DFT results

The etch step (*O)SiF3 + HF(g) + H2O(g) → *OH + H2O(g) + SiF4(g) (HF breaking the last Si-O back bond, with H2O as the proton's relay; once the site has reacted with 2 HF) on amorphous SiO2 surface bearing 1.4 free OH groups per square nanometer (four-coordinate Si site, Si-F = 1.56/1.57/1.58 Å and Si-O = 1.59 Å in the initial state, 1.59 Å bond dissociates, 1.45 nm² periodic cell) was studied in transition-state theory on HSE06-D3(BJ)//r²SCAN+rVV10 with a ωB97M-V cluster correction (remark: r2SCAN+rVV10 missed its lab check on barriers; one patch of a glass that a learned potential made; one site of one small amorphous model; the products lie above the transition state; the surface is metastable, as it has a lower form), where its log10(k/s⁻¹) for barrier crossing from the adsorbed state at 25 °C equals 3.7, its log10(k/s⁻¹) for barrier crossing from the adsorbed state at 250 °C equals 6.8 and its log10(k/s⁻¹) for barrier crossing from the adsorbed state at 600 °C equals 8.5.